V3Mo2Rh (space group No. 123), neutral Va_V (next to 4 Mo, 4 Rh and 6 V), cell size N_atoms = 24 / HSE06 hybrid DFT / density of electronic states g(E) within roughly 0.4 eV on either side of the Fermi level: 0.578 states/eV per atom